DFT results

r2SCAN+rVV10 gives Cu2ReCl6 in Pnn2 a lead of parallel spins over the best other order of -24 meV per magnetic atom.

DFT (r2SCAN) predicts that V2LaSr2O7 in Cmcm, #63 has a lead of parallel spins over the best other order of -14 meV per magnetic atom.

r2SCAN+U predicts that GdAg7Mn7InF48 in P1 (remark: the magnetic order is undecided) has a lead of parallel spins over the best other order of -14 meV per magnetic atom.

DFT (r2SCAN) gives Cr3RbO5 in P21/m, #11 a lead of parallel spins over the best other order of -75 meV per magnetic atom.